Calculated properties

Calculations on Zr2HfSr3O9 [P4/mmm] (+2% uniaxial strain along [001]) with DFT-r2SCAN yield a cell length a of 4.120 Å, a c-axis lattice parameter of 12.66 Å, a crystallographic density D_x of 5.933 g cm⁻³, an avg. NN distance r_NN of 2.238 Å, a shortest bond length from Hf to its first coordination sphere of 2.060 Å and a distance from Hf to its farthest first-shell neighbor of 2.084 Å.
With DFT-PBEsol, we obtain for Ni5PtFe2 [Pmm2] (+2% uniaxial strain along [001]) a cell length a of 3.545 Å, a lattice parameter b of 3.545 Å, a c-axis lattice parameter of 14.45 Å, a crystallographic density D_x of 10.98 g cm⁻³, an avg. NN distance r_NN of 2.482 Å and a shortest bond length from Ni to its first coordination sphere of 2.468 Å.